Simulation summary

Calculations on a Zn atom (bonded to 4 O; 3.82 Å from the defect) at interstitial H (charge -1; as H on metal; nearest metals In at 1.8 Å, Ga at 3.0 Å, Ga at 3.0 Å, In at 3.0 Å and Zn at 3.1 Å) in amorphous InGaZnO4 of low density (4.75 g/cm³) with r2SCAN (remark: not checked against measurements; a learned potential made the glass; usually not the lowest form at this charge; without the cell's charged background, about 0.2 eV higher per unit of positive charge; with the core hole its sign may differ) yield a Zn 1s binding energy shift in the initial-state approximation, relative to the Zn mean in the pristine film of 0.30 eV and a Zn 1s binding energy shift in the initial-state approximation, relative to the same atom without the defect of 0.01 eV.

With PBEsol, we obtain for an anatase TiO2 supercell of 8 formula units with 1 Ti replaced by Sc and 1 Li added interstitially (lowest arrangement found, stress-free, space group P1) (remark: not checked against measurements; functionals give different space groups) a lowest optical phonon frequency ω(Γ) for the 25-atom cell with no LO-TO correction of 61 cm^-1 and a highest long-wavelength optical phonon frequency (25-atom cell, no longitudinal-transverse splitting) of 796 cm^-1.

With LDA, we obtain for t-phase ZrO2 (P42/nmc) with 6.25% Al (cation-site basis) and 1.56% compensating O vacancies (O-site basis) (clamped to the polar phase's (111) plane at -2% biaxial strain, in its own lowest orientation, one quasi-random Zr30Al2O63 cell) (remark: the same calculation in r2SCAN+rVV10 missed its lab check) a direction-averaged clamped-strain static permittivity of 37.0, a static permittivity normal to the film at fixed strain, with its fourfold axis at about 55° to the film's normal of 44.3, a lowest principal static dielectric constant at constant strain of 20.8, an intermediate principal clamped static permittivity ε^S of 36.3 and a highest principal static relative permittivity at constant strain of 53.7.

With r2SCAN, we obtain for an In atom (bonded to 6 O; 2.68 Å from the defect) at an O vacancy holding two H (charge +2; as one H on metal and a hydroxyl; the missing O was bonded to 2 In and 2 Zn; nearest metals In at 2.0 Å, Zn at 2.1 Å, In at 2.7 Å, Zn at 3.3 Å and Zn at 3.4 Å) in amorphous In-Zn oxide (In:Zn = 2:1) (remark: such values missed their lab check, which had only other elements; a learned potential made the glass) a ¹¹⁵In quadrupole coupling C_Q (eQV_zz/h) of -131 MHz and an electric-field-gradient (EFG) asymmetry η of 0.71.